crystal; space group; system; functional; remark; result
Nb4N2SnS; P-6m2; -; TM; -; mean atomic volume 14.5 Å^3/atom
TaNbSi3C5; P3m1; -; mBEEF; -; heat of formation 0.01 eV per atom
lutetium indium tin oxide Lu2InSn3O6; C2/m; -; MACE-MPA-0 (machine-learned potential); -; lowest zone-centre optic mode frequency (negative when imaginary) 32.57 cm^-1
Heusler MgNi2In; -; -; DFT-PBEsol; -; heat of formation -0.20 eV per atom
Sr2Ru4Ge2AsP; Amm2; under biaxial strain of -2% in the (100) plane; AM05; -; calculated E_g 0.00 eV
IrAsTe; Pca21; -; r²SCAN0; -; calculated E_g 2.14 eV
Sc2SnSeS3; Cm; -; DFT (r2SCAN); -; mean atomic volume 24.6 Å^3/atom
indium gallium aluminum antimonide InGaAl2Sb4; P-4m2; -; PBEsol+D3; -; harmonic average of the effective mass of holes over crystal directions 0.075 m_e
Hf-Au-In compound HfAuIn; F-43m; -; DFT (LDA); doubtful: it includes the strain energy of another functional's geometry; heat of formation -0.43 eV per atom
Ni-Cu compound NiCu2; P-3m1; +1.5% strain applied along the [11-20] axis; DFT-PBEsol; -; lowest zone-centre optic mode frequency (negative when imaginary) 108.2 cm^-1
KScSeTe; R3m; -; r²SCAN+D3(BJ)-ATM; -; "direction-averaged optical dielectric constant 6.626; long-wavelength refractive index n_∞ averaged over polarisation directions 2.574"
NiCo4; I4/m; -; DFT-PBEsol; -; net spin moment 1.42 μ_B/atom